DFT results

Within r2SCAN ΔSCF on r2SCAN+rVV10 geometries, a surface Cu atom (bonded to O, and to Cl of the adsorbate; 0.7 Å below the adsorbate-free surface's top heavy atom; Cu-O 1.89 Å, Cu-adsorbate Cl 2.24 Å) beside reacted SiCl4 (split into Cl3Si (on Cu and O) and Cl (on Cu)) on clean Cu2O(111) slab (adsorbed at an areal density of 0.81/nm²) (remark: its lab check passed, but had no case like this; another termination may be more stable; the surface is metastable, as it has a lower form; includes a rearrangement of the slab; other products may be lower; less sure for a transition metal in a compound) is found to have a Cu 2p3/2 chemical shift referenced to the substrate's own Cu 2p3/2 line of 0.43 eV, an initial-state component of the Cu 2p3/2 binding energy shift with respect to the substrate line of -0.26 eV and a final-state contribution to the Cu 2p3/2 core-level shift relative to the substrate peak of 0.69 eV.